DFT results

Pt(CH3)(cod) adsorbed on Pt(111), cod: 1,5-cyclooctadiene / rev-vdW-DF2 / shortest Pt-Pt bond length at the adsorbate/surface interface: 2.57 Å / d_min(C–Pt), adsorbate C to surface Pt: 2.12 Å / length of the longest Pt-C bond within the adsorbed species: 2.24 Å / longest carbon-carbon bond length in the adsorbate: 1.54 Å